Computed values

1. KSrCO$_{3}$F (P$\bar{6}$m2), +1.5% uniaxial deformation along [0001]: PBEsol (remark: without LO-TO splitting) ω$_{max}$(Γ) 1430 1/cm
2. NbTaCs2O6 (Pmm2): MACE-MPA-0 (machine-learned potential) mean atomic volume 19.1 A^3/atom
3. brucite MgH$_{2}$O$_{2}$, +4.5% shear deformation between [0001] and [1$\bar{1}$00]: GW (G0W0 from PBE) calculated band gap 7.41 eV
4. ordered Hg$_{0.5}$Zn$_{0.5}$S$_{0.5}$Se$_{0.5}$ (R3m): PBE unit cell dimension a 4.147 Å, c-axis length 20.32 Å, mass per unit volume 6.206 g/cm^3, average nearest-neighbor distance 2.446 Å
5. ordered In$_{0.2}$Ga$_{0.4}$Al$_{0.4}$N (R3m): r2SCAN mean atomic volume 11.8 A^3/atom
6. intermetallic PtCu$_{6}$ (R$\bar{3}$m), -1% isotropic strain within the (0001) plane: PET-OMat-S (machine-learned potential) mean atomic volume 12.4 A^3/atom
7. SnSeS, sheet, +3% biaxial strain in its plane: r2SCAN+D3(BJ)-ATM conduction band minimum below the vacuum level 5.41 eV
8. intermetallic MoSn (P2$_{1}$3): r2SCAN electronic density of states near the Fermi level (within about 0.2 eV) 0.896 states/eV per atom